Simulation summary

* unsupported (-201) thin film of β-phase (C2/m) Ga2O3 with a thickness of 6 cation layers, indexing cell 12.2 × 3.0 × 5.8 Å, surface cell 2×1, HF coverage per face: 4 per 45 Å²: one-shot HSE06 on r2SCAN+rVV10 orbitals and geometries (remark: not checked against measurements; sensitive to the arrangement of H; the k-mesh can miss a band edge) ionization energy averaged over both surfaces 7.71 eV, electron affinity χ (two-surface average) 3.25 eV, theoretical bandgap energy (counting any surface states) 4.45 eV